We ran optB88-vdW on Ba<sub>3</sub>STe<sub>2</sub> (space group P-3m1) and found that its mean electron mass is 0.36 m_e.

When LuRh<sub>2</sub>PtB (space group P4/mmm) is calculated with PET-OMat-S (machine-learned potential) (remark: without LO-TO splitting), the top optical phonon is 587 cm-1.

We ran HISS on HfSnS<sub>2</sub>Te<sub>2</sub> (space group P3m1) (under uniaxial strain of +1% in the [11-20] direction) and found that its calculated band gap is 0.00 eV.

When CaMgZn<sub>2</sub>Al (space group I-4m2) (under biaxial strain of +1.5% in the (001) plane) is calculated with SOGGA, the volume is 20.5 Å³/atom.

We ran AM05 on PdNi2InSb (space group P3m1) (at 5 GPa) and found that its volume is 15.5 Å³/atom.

We ran r2SCAN meta-GGA on CoIrNi2Si2 (space group P4mm, tetragonal) (at the lattice parameters of IrPdNi2Si2) and found that its density of states within about 0.2 eV of the Fermi level is 0.591 states/eV per atom, its spin polarisation near the Fermi level is -65.34 % and its largest spin moment on one atom is 1.467 μB.

We ran rev-vdW-DF2 on WNi<sub>3</sub> (space group I4/mmm) and found that its volume is 11.7 Å³/atom.

When Hg<sub>2</sub>ZnSe<sub>2</sub>Te (space group I-4m2) is calculated with HSE06 hybrid DFT, the mean electron mass is 0.03 m_e.

When InAlTe<sub>3</sub> (space group P2<sub>1</sub>/m) is calculated with DD-RSH-CAM, the calculated band gap is 1.38 eV.

We ran r2SCAN meta-GGA on SrScAg<sub>5</sub> (space group I-4m2) and found that its energy of formation is -0.16 eV/atom.

When Cs2 S1 Se4 Ta2 Te1 (space group P1, No. 1) is calculated with r2SCAN meta-GGA, the lowest optical phonon at the zone centre (negative if imaginary) is 23.38 cm⁻¹.

When LiNbOsGe (space group F-43m) is calculated with HSE06 hybrid DFT, the calculated band gap is 0.88 eV.

When Hf<sub>2</sub>ZrTi<sub>3</sub>N<sub>6</sub> (space group C2/m) (9 GPa) is calculated with DFT (PBEsol), the volume is 10.1 Å³/atom.

When Li2BaSnO4 (space group I-42m) is calculated with HSE06 hybrid DFT, the calculated smallest direct gap is 4.354 eV.

We ran DFT-LDA on hafnium disulfide (space group R-3m) (under uniaxial strain of +1% in the [0001] direction) and found that its volume is 21.6 Å³/atom.

When ordered CaHf<sub>0.5</sub>Zr<sub>0.5</sub>P<sub>2</sub> (space group P2/m) is calculated with HSE06 hybrid DFT, the lowest optical phonon at the zone centre (negative if imaginary) is 82.70 cm⁻¹.